Calculations on the reaction Si-C + HBr → Si-Br + H-C of one molecule with one Si-C bond in hydrogenated amorphous silicon carbide (a-SiC:H, 42 at.% H, Si<sub>40</sub>C<sub>44</sub>H<sub>60</sub> cell) (at one 1.89 Å bond picked for a low product, with the attacked Si bonded to 4 C, and the leaving C to 1 H and 3 Si at angles of 84°, 113° and 116° to the bond, with the molecule beside it, before it reacts) with r2SCAN+rVV10 (remark: the glass is a bond-switching model) yield a Si(attacked)–C(leaving) distance of 1.89 angstrom, a distance from the molecule-derived Br to the attacked Si site of 5.75 angstrom, a distance of the transferred hydrogen atom from the molecule's bromine atom of 1.43 angstrom and a distance between the leaving-group carbon and the transferring hydrogen of 5.65 angstrom.
Calculations on the reaction Si-C + HCl → Si-Cl + H-C of one molecule with one Si-C bond in H-free a-SiO_xC_y with 9 at.% C (cell composition Si<sub>42</sub>C<sub>10</sub>O<sub>64</sub>) (at one 1.88 Å bond picked for a low product, with the attacked Si bonded to 3 O and 1 C, and the leaving C to 4 Si at angles of 108°, 110° and 128° to the bond, in the product) with r2SCAN+rVV10 (remark: the glass is a bond-switching model) yield a Si(attacked)–C(leaving) distance of 3.76 angstrom, a distance from the molecule-derived Cl to the attacked Si site of 2.01 angstrom, a distance of the transferred hydrogen atom from the molecule's chlorine atom of 4.60 angstrom and a distance between the leaving-group carbon and the transferring hydrogen of 1.09 angstrom.
Calculations on the reaction Si-C + HCl → Si-Cl + H-C of one molecule with one Si-C bond in amorphous SiOCN with 11 at.% H (Si<sub>40</sub>O<sub>40</sub>N<sub>18</sub>C<sub>10</sub>H<sub>14</sub> model) (at one 1.88 Å bond picked as typical, with the attacked Si bonded to 2 O, 1 N and 1 C, and the leaving C to 4 Si at angles of 105°, 111° and 122° to the bond, at the transition state) with r2SCAN+rVV10 (remark: the glass is a bond-switching model; the highest of 2 saddles; a higher saddle may lie on the way) yield a Si(attacked)–C(leaving) distance of 2.04 angstrom, a distance from the molecule-derived Cl to the attacked Si site of 2.24 angstrom, a distance of the transferred hydrogen atom from the molecule's chlorine atom of 2.35 angstrom and a distance between the leaving-group carbon and the transferring hydrogen of 1.11 angstrom.
Calculations on the reaction Si-C + H2 → Si-H + H-C of one molecule with one Si-C bond in Si<sub>46</sub>N<sub>32</sub>C<sub>26</sub>H<sub>28</sub> model of a-SiCN:H at 21 at% H (at one 1.96 Å bond picked as typical, with the attacked Si bonded to 3 N and 1 C, and the leaving C to 4 Si at angles of 111°, 122° and 127° to the bond, in the product) with r2SCAN+rVV10 (remark: the glass is a bond-switching model) yield a Si(attacked)–C(leaving) distance of 3.14 angstrom, a Si···H separation of the attacked centre and the guest molecule's attacking atom of 1.44 angstrom, an internuclear distance r between the attacking and transferred H atoms of the molecule of 1.63 angstrom and a distance between the leaving-group carbon and the transferring hydrogen of 1.08 angstrom.